{"compound": "TaCoNiAl₅", "space_group": "Pmm2, orthorhombic", "method": "HSE06", "remark": "without LO-TO splitting", "highest-frequency Γ mode without LO–TO splitting [cm^-1]": 426}